compound & case & method & remark & result \\
\hline
hexafluorobutadiene adsorbed on bare rutile TiO2(110) & coverage 0.87 per nm², intact & rev-vdW-DF2//r²SCAN+rVV10 & not checked against measurements; the gap nearly closes, so it's sensitive to the cell and method; depends on the slab's thickness & adsorption energy (negative if bound) -1.24 eV \\
Ni(CO)$_{4}$ bound to hydroxylated α-Al$_{2}$O$_{3}$(0001), areal density of bridging OH 15.3/nm² & coverage 0.73 per nm², intact & RPBE-D3//r²SCAN+rVV10 & not checked against measurements & adsorption energy (negative if bound) -0.53 eV \\
AlCl₃ adsorbed on dehydrated a-SiO₂ with strained, exposed Si sites and a free OH density of 1.4 nm⁻² & coverage 0.69 per nm², intact & HSE06-D3//r²SCAN+rVV10 & the same calculation in r2SCAN+rVV10 missed its lab check; one small patch, and a learned potential made the glass; counts from the monomer, though the vapour can be largely dimers; the surface is metastable, as it has a lower form; at best metastable, as a reacted form is lower in r2SCAN+rVV10 & adsorption energy (negative if bound) -1.67 eV \\
aniline adsorbed on Si(111), with one H on each top Si atom & coverage 0.87 per nm², intact & CCSD(T)-corrected RPA+rSE//r²SCAN+rVV10 & not checked against measurements; the cluster correction is less sure than usual & adsorption energy (negative if bound) -0.39 eV \\
CF$_{3}$COOH adsorbed on the fluorinated m-HfO$_{2}$($\bar{1}$11) surface with a surface F density of 18.3 nm⁻² & coverage 0.76 per nm², intact & rev-vdW-DF2//r²SCAN+rVV10 & not checked against measurements; the surface is metastable, as it has a lower form; a bond of the surface opens & adsorption energy (negative if bound) -0.97 eV \\
acetic acid adsorbed on bare GaN(10-10) & coverage 1.01 per nm², intact & rev-vdW-DF2//r²SCAN+rVV10 & not checked against measurements; at best metastable, as a reacted form is lower in r2SCAN+rVV10 & adsorption energy (negative if bound) -1.36 eV \\
N$_{2}$ on the (0001) surface of ruthenium precovered with 9.8 NH species per nm² & 1.02 nm² cell & optB88-vdW//rev-vdW-DF2 & the same calculation in rev-vdW-DF2 missed its lab check on clean surfaces; the layer rearranges into a higher form than its reference, and a lower one may exist & adsorption energy E$_{ads}$ (negative = bound) -0.42 eV; coverage-induced change in adsorption energy from the clean surface (positive if weaker) 0.31 eV \\
adsorbed Si$_{2}$H$_{6}$ on bare Mo(110) & coverage 0.89 per nm², intact & RPBE & the same calculation in r2SCAN+rVV10 missed its lab check; partly dissociated, with a bond stretched by over 18%; at best metastable, as a reacted form is lower in r2SCAN+rVV10 & adsorption energy (negative if bound) -3.34 eV \\